At the LAK level, a Se substitutional on As in trigonal GaIn2P2As (P3m1, No. 156) (site fraction 1/4) (remark: doubtful: it includes the strain energy of another functional's geometry) shows a substitution energy E_sub of 0.51 eV.
According to PET-MAD-S 1.6 (machine-learned potential), a Ge substitutional on Sb (next to 4 Al) in triclinic Al5GaP4Sb2 (P1, No. 1) (site fraction 1/4) has a substitution energy E_sub of 0.74 eV.